DFT results

Q: What does LDA give for wurtzite AlN with B on 8.33% of the cation sites ((0001) film at -3% biaxial strain, one quasi-random Al44B4N48 cell) (remark: the same calculation in r2SCAN+rVV10 missed its lab check)?
A: The k_t² is 2.3 %.

Task: estimate the PBEsol result for a 3-atom Mo cluster on α-cristobalite SiO$_{2}$(101) at 4.9 F nm⁻² (unreacted with the surface) (remark: the same calculation in r2SCAN+rVV10 missed its lab check; rests on an intact structure that is metastable against reacting with the surface; the program warned about an electronic state; the flat form isn't level).
Answer: energy of the heaped or upright form less the flat-lying form 0.99 eV

Task: estimate the optB88-vdW//rev-vdW-DF2 result for dissociation of adsorbed SiH$_{3}$OC(CH$_{3}$)(CHC(CH$_{3}$)(O)) into adsorbed SiH$_{2}$OC(CH$_{3}$)(CHC(CH$_{3}$)(O)) and an adsorbed H atom on the Si-terminated (111) surface of CoSi$_{2}$ (remark: the same calculation in rev-vdW-DF2 missed its lab check; the saddle is mainly another motion than the bond's breaking).
Answer: E$_{a}$,app (from the gas-phase reactant) -0.93 eV

Task: estimate the PBEsol (partly with r2SCAN force constants) + T-matrix and Boltzmann transport result for B-site Si ($\mathrm{Si_{B}}$) in cubic BAs (charge +1, no free-carrier scattering, 1e20 defects/cm³) (remark: the same calculation in r2SCAN missed its lab check on dopants that give free carriers).
Answer: relative lowering of the 300 K lattice thermal conductivity 78 % and extra thermal resistivity at T = 300 K 2.8 m K/kW

Q: What does PBEsol ΔSCF on r2SCAN+rVV10 geometries give for a C atom (bonded to 3 H and N; 1.9 Å above the adsorbate-free surface's top heavy atom; one of 7 alike) of intact adsorbed Sn(NMe2)4 on (2×2)-O/Ru(0001) (0.25 ML, hcp hollow) (coverage 0.99 per nm²) (remark: its lab check passed, but had no case like this; at best metastable, as a reacted form is lower; a bond of the surface opens)?
A: The E$_{B}$(C 1s) (E$_{F}$ = 0, calibrated to one experimental line) is 284.42 eV.

Q: What does HSE06 ΔSCF on r2SCAN geometries give for an O atom (neighbours Ga at 1.97 Å (which has 5 O), Zn at 2.12 Å (5 O), In at 2.19 Å (5 O), In at 2.23 Å (6 O)) in amorphous multicomponent oxide with In, Ga and Zn cations in a mole ratio of 4:1:1 (defect-free, quenched sample 4) (remark: not checked against measurements; a learned potential made the glass)?
A: The O 1s core-level shift (CLS) from the mean O binding energy in the pristine film is 0.14 eV.

Q: What does scalar-relativistic r2SCAN give for the Be + Rh system (two neutral atoms in free space) (lowest electronic state found, positive if the Rh end is positive)?
A: The dipole at 0.125 Å internuclear separation is -0.67 D, the dipole at 0.15 Å internuclear separation is -0.71 D, the dipole at 0.2 Å internuclear separation is -0.68 D, the dipole at 0.25 Å internuclear separation is -0.47 D, the dipole at 0.3 Å internuclear separation is -0.32 D and the dipole at 0.35 Å internuclear separation is -0.38 D.

Task: estimate the transition-state theory on r2SCAN+rVV10 result for the reaction [C4H9N]H* + HfCl4 → [C4H9N]HfCl3* + HCl at a full inhibitor layer of butylamine (bound by BuNH2 → C4H10N* + ½ H2; 6.1 per nm²) on W(110) (clean surface) (1.48 nm² cell, gas at 10 Pa) (remark: not checked against measurements; from a constrained structure, not a true saddle; with estimated vibrations).
Answer: log10 of the pre-exponential factor for the reaction from the adsorbed state in s⁻¹ at 250 °C 11.8 and log10[k(250 °C)/s⁻¹] for the adsorbed precursor state reacting -29.1

Q: What does r2SCAN+rVV10 give for cation-codoped polar orthorhombic ZrO$_{2}$ containing Ga (3.12% of cation sites) and Ta (3.12% of cation sites) (stress-free, one quasi-random Zr30GaTaO64 cell, uniform polarization reversal with oxygen crossing the cation planes, through Pbcm) (remark: this method missed its lab check; real films switch at far lower fields)?
A: The homogeneous-switching coercive field from the path's steepest slope, forward is 12.5 MV/cm and the ideal coercive field from the steepest point of the switching energy profile, backward is 12.4 MV/cm.

Q: What does rev-vdW-DF2 give for subsurface O_i in TiSi$_{2}$(111) (C54 phase, Si termination) (axes a < b < c, the most weakly bound atom of an adsorbed layer of 4.4 O atoms/nm² (3 per cell), with the others left on the surface, most stable site 2.15 to 4.3 Å deep) (remark: this method missed its lab check on pure metals; the clean surface is partly reconstructed)?
A: The ΔE vs. O(ads) is 2.14 eV.

Task: estimate the binary-encounter-Bethe (BEB) theory on Hartree-Fock orbitals with an ωB97M-V threshold result for gaseous RuS3 (name: ruthenium trisulfide) (remark: not checked against measurements; Hartree-Fock's electronic state may differ from DFT's).
Answer: ionization rate constant K$_{iz}$ for Maxwellian electrons at T$_{e}$ = 2 eV 5.4e-16 m³/s, ionization rate constant K$_{iz}$ for Maxwellian electrons at T$_{e}$ = 3 eV 4.1e-15 m³/s, ionization rate constant K$_{iz}$ for Maxwellian electrons at T$_{e}$ = 5 eV 2.5e-14 m³/s and ionization rate constant K$_{iz}$ for Maxwellian electrons at T$_{e}$ = 10 eV 1.2e-13 m³/s

Q: What does r2SCAN give for Ga-site K ($\mathrm{K_{Ga}}$) in GaN (in its lowest form at each charge) (remark: not checked against measurements)?
A: The lowest principal value of the defect elastic dipole, q = -2, Fermi energy at the valence-band maximum (expansion positive) is 18.4 eV, the median eigenvalue of P$_{ij}$ for q = -2 and E$_{F}$ = E$_{v}$ (positive = lattice expansion) is 18.4 eV and the largest elastic dipole eigenvalue at charge -2, Fermi energy at the valence-band maximum (positive if the lattice expands) is 20.4 eV.

Task: estimate the r2SCAN with HSE06 band edges result for Si-site K ($\mathrm{K_{Si}}$) in α-Si$_{3}$N$_{4}$ (on the 6c site with 4 N neighbours at a mean 1.74 Å, in the growth that favours it most, with chemical potentials relative to the elements of -0.49 eV for K and -1.6 eV for Si) (remark: not converged with the cell's size; not checked against measurements).
Answer: formation energy at the VBM for charge state 0 7.40 eV, formation energy at the VBM for charge state -1 8.79 eV, formation energy at the VBM for charge state -2 11.93 eV and formation energy with the Fermi level at midgap 5.72 eV

Q: What does RPBE give for the Au adatom on Al-terminated fluorite AuAl2(111) (ideal cut, lowest-energy termination) (remark: the same calculation in r2SCAN missed its lab check on pure metals' adatoms; this ideal face wouldn't be stable in equilibrium)?
A: The energy barrier to migration is 0.57 eV and the Arrhenius activation energy for diffusion (formation + migration), stoichiometric material at 300 °C is 0.72 eV.

Q: What does LAK on r2SCAN geometries give for an O atom (bonded to 3 In and 1 Zn at 2.04 to 2.24 Å) in a-InZnO (In:Zn = 5:1) (defect-free, quenched sample 1) (remark: such values missed their lab check; a learned potential made the glass)?
A: The ¹⁷O C_Q is -2.62 MHz.

Task: estimate the transition-state theory on rev-vdW-DF2//r2SCAN+rVV10 result for the reaction O-H* + AlMe2(OiPr) → O-AlMe(OiPr)* + CH4 (AlMe2(OiPr) = isopropoxodimethylaluminium) at a full inhibitor layer of (dimethylamino)trimethylsilane (bound by SiMe3(NMe2) + H* → SiC3H9* + C2H7N; 2.7 per nm²), less one molecule per cell, on amorphous Al2O3 with 7.2 OH per nm² (1.11 nm² cell, gas at 10 Pa) (remark: not checked against measurements; one patch of a glass that a learned potential made; the slab has a lower form; with estimated vibrations).
Answer: log10[k(250 °C)/s⁻¹] for the adsorbed precursor state reacting 7.9